First-principles data

compound, symmetry, case, theory, mean distance to the nearest neighbour [Å], distance between the film's outermost nuclei [Å], shortest distance between two atoms [Å]
Cu3Al(11-20) surface, "P3m1, trigonal", film thickness 4.0 Å, r2SCAN, 2.443, 3.013, 2.340
WIr2In, P4/mmm, "(110) surface, 12.1 Å film", r2SCAN, 2.685, 11.32, 2.550
MgPb2SSe2(100) surface, "Imm2, orthorhombic", film thickness 6.1 Å, r2SCAN, 2.768, 4.378, 2.507
Ca2Y2Au3(0001) surface, "R-3m, rhombohedral", film thickness 16.3 Å, r2SCAN, 2.985, 14.24, 2.920